Calculated properties

At the LDA level, Au3TaSe4 (space group P-43m) shows a single-crystal elastic constant C44 of 14.05 GPa, a Poisson's ratio (Voigt–Reuss–Hill average) of 0.294, a longitudinal acoustic velocity (polycrystalline average) of 2.703 km s⁻¹, an isotropic aggregate V_S of 1.460 km s⁻¹ and a Debye temperature from elastic wave velocities of 162.9 K.
According to PBEsol, In₃Al₃Sb₂As₄ (space group P3m1) has a single-crystal elastic constant C44 of 25.17 GPa, a Poisson's ratio (Voigt–Reuss–Hill average) of 0.284, an empirically estimated Vickers hardness of 4.240 GPa, a longitudinal acoustic velocity (polycrystalline average) of 4.377 km s⁻¹, an isotropic aggregate V_S of 2.402 km s⁻¹ and a Debye temperature from elastic wave velocities of 264.0 K.
According to PET-OMat-S (machine-learned potential), Ba₂NiAuAs₂ (space group P-6m2) has a single-crystal elastic constant C44 of 23.69 GPa, a Poisson's ratio (Voigt–Reuss–Hill average) of 0.308, a longitudinal acoustic velocity (polycrystalline average) of 3.590 km s⁻¹, an isotropic aggregate V_S of 1.889 km s⁻¹ and a Debye temperature from elastic wave velocities of 210.8 K.
At the EAM (force field) level, MoAg2 (space group R-3m) shows a single-crystal elastic constant C44 of 24.78 GPa, a Poisson's ratio (Voigt–Reuss–Hill average) of 0.358, a longitudinal acoustic velocity (polycrystalline average) of 3.915 km s⁻¹, an isotropic aggregate V_S of 1.841 km s⁻¹ and a Debye temperature from elastic wave velocities of 238.2 K.
According to PET-OMat-S (machine-learned potential), Hg₄SSeTe₂ (space group R3m) has a single-crystal elastic constant C44 of 11.93 GPa, a Poisson's ratio (Voigt–Reuss–Hill average) of 0.335, a longitudinal acoustic velocity (polycrystalline average) of 2.716 km s⁻¹, an isotropic aggregate V_S of 1.354 km s⁻¹ and a Debye temperature from elastic wave velocities of 141.3 K.
At the SevenNet-l3i5 (machine-learned potential) level, Li₂SrPbP₂ (space group P-3m1) shows a single-crystal elastic constant C44 of 28.82 GPa, a Poisson's ratio (Voigt–Reuss–Hill average) of 0.251, a longitudinal acoustic velocity (polycrystalline average) of 4.168 km s⁻¹, an isotropic aggregate V_S of 2.403 km s⁻¹ and a Debye temperature from elastic wave velocities of 287.1 K.
At the PBEsol level, In₅P₃Sb₂ (space group R3m) shows a single-crystal elastic constant C44 of 21.83 GPa, a Poisson's ratio (Voigt–Reuss–Hill average) of 0.306, an empirically estimated Vickers hardness of 3.622 GPa, a longitudinal acoustic velocity (polycrystalline average) of 4.051 km s⁻¹, an isotropic aggregate V_S of 2.142 km s⁻¹ and a Debye temperature from elastic wave velocities of 232.2 K.
At the PBEsol level, WO₂ (space group Fm-3m) (10 GPa) shows a single-crystal elastic constant C44 of 85.23 GPa and a Poisson's ratio (Voigt–Reuss–Hill average) of 0.458.
According to MACE-MPA-0 (machine-learned potential), Be₂SnSiP₄ (space group I-4) has a single-crystal elastic constant C44 of 61.63 GPa, a Poisson's ratio (Voigt–Reuss–Hill average) of 0.248, a longitudinal acoustic velocity (polycrystalline average) of 6.540 km s⁻¹, an isotropic aggregate V_S of 3.786 km s⁻¹ and a Debye temperature from elastic wave velocities of 474.4 K.
According to PET-OMat-S (machine-learned potential), Y₂In₂AlN₅ (space group R-3m) has a single-crystal elastic constant C44 of 79.34 GPa, a Poisson's ratio (Voigt–Reuss–Hill average) of 0.299, a longitudinal acoustic velocity (polycrystalline average) of 6.322 km s⁻¹, an isotropic aggregate V_S of 3.384 km s⁻¹ and a Debye temperature from elastic wave velocities of 481.2 K.
At the PET-OMAD-S (machine-learned potential) level, InPO₄ (space group I4₁/amd) shows a single-crystal elastic constant C44 of 67.92 GPa, a Γ-point frequency of the computational cell's topmost phonon branch of 1029 1/cm, a Poisson's ratio (Voigt–Reuss–Hill average) of 0.317, a longitudinal acoustic velocity (polycrystalline average) of 6.657 km s⁻¹, an isotropic aggregate V_S of 3.449 km s⁻¹ and a Debye temperature from elastic wave velocities of 515.6 K.
According to SevenNet-0 (machine-learned potential), CdHg2Zn2O5 (space group R3m) has a single-crystal elastic constant C44 of 13.83 GPa, a Poisson's ratio (Voigt–Reuss–Hill average) of 0.409, a longitudinal acoustic velocity (polycrystalline average) of 4.019 km s⁻¹, an isotropic aggregate V_S of 1.576 km s⁻¹ and a Debye temperature from elastic wave velocities of 213.2 K.